MgZnGa4O8 (F-43m) | LDA (remark: doubtful: it includes the strain energy of another functional's geometry) | ΔE_mix vs. Fd-3m ZnGa2O4 and Fd-3m MgGa2O4 -2.717 meV per atom